Simulation summary

Compound & Case & Theory & Remark & Result \\
\hline
Ru(0001)-(2×2) with 0.25 ML of O in hcp sites & surface Ru atom (bonded to 9 Ru, and to Xe of the adsorbate; 1.2 Å below the adsorbate-free surface's top heavy atom) beside reacted XeF2 (split into Xe (on Ru) and 2 × F (on Ru)), coverage 0.99 per nm² & PBEsol ΔSCF on r2SCAN+rVV10 geometries & its lab check passed, but had no case like this; other products may be lower & BE(Ru 3d5/2) relative to the Fermi edge with single-line experimental calibration 279.62 eV; E$_B$(Ru 3d5/2) − E$_B$(substrate Ru 3d5/2) -0.37 eV \\
pristine RuAl (110) facet & surface Ru atom (bonded to 6 Al and 4 Ru, and to Cl of the adsorbate; 0.1 Å above the adsorbate-free surface's top heavy atom; one of 2 alike) beside adsorbed atomic Cl, coverage 1.00 per nm² & r2SCAN ΔSCF on r2SCAN+rVV10 geometries & its lab check passed, but had no case like this; its calibration, in a metal, may not carry over & BE(Ru 3d5/2) relative to the Fermi edge with single-line experimental calibration 278.66 eV \\